Computed values

compound; theory; remark; log10 of the desorption rate constant in s⁻¹ (200 °C); log10 of the desorption rate constant in s⁻¹ (300 °C); log10 of the desorption rate constant in s⁻¹ (400 °C)
AlH2Cl adsorbed on Al/Cu-terminated θ-CuAl2(101); detailed balance with unit sticking on RPBE//rev-vdW-DF2; the same calculation in rev-vdW-DF2 missed its lab check on binding energies; 6.5; 8.2; 9.4
Al(C2H5)2Cl adsorbed on Al/Cu-terminated η2-CuAl(001) (axes b < c < a); detailed balance with unit sticking on optB88-vdW//rev-vdW-DF2; the same calculation in rev-vdW-DF2 missed its lab check on binding energies; -1.2; 2.1; 4.4